## GaAl3N4 [Pm]
the study of doping limits (r2SCAN, against HSE06's band edges) results
EC − EF at the n-type doping limit: -0.06 eV
p-type Fermi level limit above Ev: 0.24 eV

## Ti3Tc2Pd [P-3m1, No. 164]
r2SCAN meta-GGA results
mean atomic volume: 14.9 A^3/atom